r2SCAN predicts that rhombohedral Mn4TaS8 (manganese tantalum sulfide) [No. 160] has an enthalpy of formation of -0.95 eV per atom. r2SCAN gives FePtGe [F-43m] an enthalpy of formation of -0.24 eV per atom.